Co4Mn3Si (No. 139) was studied in r²SCAN, where its average formation energy E_f for a vacancy set equals 2.12 eV.
BiLaO3 (No. 12) was studied in r2SCAN+U, where its crystal density equals 7.17 g/cm3 and its energy above the convex hull of competing phases equals 19 meV atom⁻¹.
Within r2SCANh, WNb7IrTi7La8O48 (No. 1) is found to have a crystal density of 5.96 g/cm3.
Within r²SCAN, La2Pb5Sn3 (Cmmm) is found to have an average volume per atom of 30.0 A^3/atom.
Within HSEsol, KTeOF3 (Pm) is found to have an E_f of -2.13 eV per atom.
ordered Mg0.5Zn0.5O (No. 26) was studied in HSE06, where its E_f equals -2.13 eV per atom.
Within r2SCANh, ZrGa6BeCu16B8S32 (No. 81) is found to have a theoretical E_gap of 1.60 eV.
rhombohedral Sb2Te3 (R-3m) was studied in r2SCAN+rVV10, where its theoretical E_gap equals 0.29 eV. When it is measured, the band gap is 0.3 eV (rhombohedral).
Within HSE06, Na2SiP2 (No. 72) is found to have a theoretical minimum direct band gap of 2.05 eV, a crystal density of 2.06 g/cm3 and an energy above the convex hull of competing phases of -49 meV atom⁻¹.
Within r2SCAN, against HSE06's band edges, a substitutional Zn impurity at the Ga site in GaRbO2 (No. 122) is found to have an E_A − E_V of 1.91 eV and a deepest defect transition level, from the nearer of the VBM and CBM of 1.91 eV.
the half-Heusler CuMgSb(110) surface was studied in r²SCAN (remark: on (110), O next to Cu and Mg, H to Sb), where its H2O dissociated-state energy with the fragments next to each other (r2SCAN meta-GGA) equals -1.23 eV.
Al3ZnMg8Ag4Te16 (No. 6) was studied in r²SCAN, where its E_f equals -0.70 eV per atom.